DFT results

With r²SCAN, we obtain for Ga2AgBa (space group R-3m, No. 166) a unscreened plasma energy of free electrons of 4.49 eV, a least unscreened plasma energy over polarisations of 2.59 eV, a lowest plasmon of 10.55 eV, a plasmonic quality −ε1/ε2 at 633 nm of 0.22, a sunlight absorbed by an opaque piece of 46 % and a daylight through a 10 nm film of 43 %. With r²SCAN, we obtain for CaNi2Sb2 (space group C2/m) a unscreened plasma energy of free electrons of 4.55 eV, a least unscreened plasma energy over polarisations of 4.22 eV, a lowest plasmon of 14.97 eV, a plasmonic quality −ε1/ε2 at 633 nm of 0.22, a sunlight absorbed by an opaque piece of 48 % and a daylight through a 10 nm film of 42 %. With r²SCAN, we obtain for Y4IrSn3 (space group Pmm2) a unscreened plasma energy of free electrons of 2.64 eV, a least unscreened plasma energy over polarisations of 1.58 eV, a lowest plasmon of 13.45 eV, a plasmonic quality −ε1/ε2 at 633 nm of 0.03, a sunlight absorbed by an opaque piece of 48 % and a daylight through a 10 nm film of 34 %. With r²SCAN, we obtain for Al2GaTi (space group P4/mmm, No. 123) a unscreened plasma energy of free electrons of 6.03 eV, a lowest plasmon of 16.31 eV, a sunlight absorbed by an opaque piece of 42 %, a daylight through a 10 nm film of 24 %, a width of hyperbolic range of 0.00 eV and a mean interband ε2 from 800 to 2500 nm of 23. Calculations on Ni2TaTe2Se (space group P21/m, No. 11) with r²SCAN+rVV10 yield a unscreened plasma energy of free electrons of 1.79 eV, a least unscreened plasma energy over polarisations of 1.08 eV, a lowest plasmon of 18.65 eV, a sunlight absorbed by an opaque piece of 60 %, a daylight through a 10 nm film of 33 % and a width of hyperbolic range of 0.00 eV. Calculations on TiHf3N (space group Pm-3m, No. 221) with r²SCAN yield a unscreened plasma energy of free electrons of 2.66 eV, a lowest plasmon of 10.24 eV, a plasmonic quality −ε1/ε2 at 633 nm of 0.14, a sunlight absorbed by an opaque piece of 46 %, a daylight through a 10 nm film of 32 % and a mean interband ε2 from 800 to 2500 nm of 38. With r²SCAN, we obtain for Mn2Ti6Hf (space group C2/m, No. 12) a unscreened plasma energy of free electrons of 2.99 eV, a least unscreened plasma energy over polarisations of 1.96 eV, a lowest plasmon of 9.46 eV, a sunlight absorbed by an opaque piece of 43 %, a daylight through a 10 nm film of 16 % and a width of hyperbolic range of 0.00 eV. With r²SCAN, we obtain for PtPd8Sb2 (space group C2/m, No. 12) a unscreened plasma energy of free electrons of 3.87 eV, a least unscreened plasma energy over polarisations of 3.40 eV, a plasmonic quality −ε1/ε2 at 633 nm of 0.38, a sunlight absorbed by an opaque piece of 35 %, a daylight through a 10 nm film of 25 % and a width of hyperbolic range of 0.00 eV.